When an MFM capacitor at V = 0 (film: Pca21 Hf₀.₅Zr₀.₅O₂ (111), both electrodes: Ru (0001)) (6 cation planes thick, ordered alloy, hcp Ru strained to fit the film, abrupt single-domain model, polarization counted from cubic fluorite, with Y in place of all the outermost cations and 1/2 O removed for each outermost cation at its top interface, polarized away from the top interface) is calculated with PBEsol on r²SCAN+rVV10 geometries (remark: not checked against measurements), the top-interface n-type SBH change from its stoichiometric value is 0.67 eV.